Calculated properties

Compound & Space group & Method & Remark & Result \\
\hline
AuCu3-type YTl₃ & Pm3̄m & r2SCAN meta-GGA & doubtful & density of states N(E) averaged over approximately E_F ± 0.2 eV 0.469 states/eV per atom \\
WMoSe₄ & P6̄m2 & vdW-DF & - & CBM effective mass 0.55 mₑ \\
CaMg₇Ge₄ & P4̄3m & GGA-PBE & - & volume 23 Å^3/atom \\
AlB₅N₆ & P6̄2m & PBE+D3(BJ) & - & CBM effective mass 1.00 mₑ \\